NiAs-type CoSe in P6<sub>3</sub>/mmc by r²SCAN → calculated E<sub>gap</sub> 0.00 eV
VYS<sub>4</sub> in P-1 by r2SCAN+rVV10 → calculated E<sub>gap</sub> 1.49 eV
PdPoBr<sub>2</sub> in P2<sub>1</sub>/m by r2SCAN+rVV10 → calculated E<sub>gap</sub> 0.60 eV
C14H9F3N3 in P-1 by r2SCAN+rVV10 → calculated E<sub>gap</sub> 0.87 eV